Calculated properties

[r2SCAN+rVV10] free-standing ZrO2 slab (parent phase: tetragonal P42/nmc, orientation: (100), cation layers: 8), 3 O replaced with 3 NH per face per 37 Å² surface unit cell, indices based on a 3.6 × 3.6 × 5.2 Å unit cell (remark: not checked against measurements; it may have no barrier to the lower form; sensitive to the arrangement of H; only metastable; the k-mesh can miss a band edge): depth of the bulk conduction band minimum below the higher of the two surface vacuum levels = 1.12 eV, bulk-referenced electron affinity (lower-vacuum-level side) = 1.03 eV
[one-shot HSE06 on r2SCAN+rVV10 orbitals and geometries] isolated slab with 6 metal-atom layers built from bulk ferroelectric Pca21 Hf0.5Zr0.5O2 in the (010) orientation, polar axis c, Hf and Zr in alternate planes, in-plane lattice relaxed, with areas as cut, bare (remark: not checked against measurements; the k-mesh can miss a band edge): electron affinity (EA) based on the bulk conduction band edge, averaged over the top and bottom surfaces = 2.77 eV
[r2SCAN+rVV10] a free-standing (-101) film of 8 cation layers cut from monoclinic (P21/c) HfO2, 2×1 cell, bare (remark: not checked against measurements; the k-mesh can miss a band edge): electron affinity (EA) based on the bulk conduction band edge, averaged over the top and bottom surfaces = 2.49 eV